{"compound": "amorphous AlN network", "system": "reaction Al-N + H2 → Al-H + H-N of one molecule with one Al-N bond, at one 1.9 Å bond picked as typical, with the attacked Al bonded to 4 N, and the leaving N to 4 Al at angles of 112°, 116° and 121° to the bond, in the product", "method": "r2SCAN+rVV10", "remark": "a learned potential made the glass; other bonds change too; the attacked bond doesn't fully break", "Al···N separation of the attacked centre and the leaving atom [Å]": 2.05, "internuclear distance r between the target aluminum and the molecule's hydrogen atom that attacks it [Å]": 1.78, "H(attacking)–H(transferred) distance [Å]": 3.29, "interatomic distance between the departing N and the migrating H [Å]": 1.03}